DFT results

Crystal, Symmetry, Case, Method, Remark, Result
full-Heusler AlFe₂V, -, -, r²SCAN, -, softest optical mode frequency at q = 0 (negative if unstable) 256.6 1/cm
monoclinic Sn₃Ge₇Si₂, Cm, -, r²SCAN, -, formation energy from the elements 0.10 eV per atom
orthorhombic Al₄CuRu₃, Pmmm, -, PET-OMat-S (machine-learned potential), without LO-TO splitting, top zone-centre optical mode 393 1/cm
SnSSe, P63mc, +2% biaxial strain in the (0001) plane, GW (G0W0@PBE), -, calculated minimum direct band gap 1.634 eV